Calculated properties

monoclinic ZrTi₅N₆ (space group C2/m), neutral antisite zirconium on the titanium sublattice (site 1 of 3), relative to the pure elements, supercell of 24 atoms
functional: r2SCAN+D3(BJ)-ATM
remark: doubtful: it includes the strain energy of another functional's geometry
defect formation enthalpy ΔH_f: 0.17 eV

monoclinic CsBaSb₄ (space group Pm), neutral antisite cesium on the barium sublattice, relative to the pure elements, supercell of 36 atoms
functional: LDA
remark: doubtful: it includes the strain energy of another functional's geometry
defect formation enthalpy ΔH_f: 1.61 eV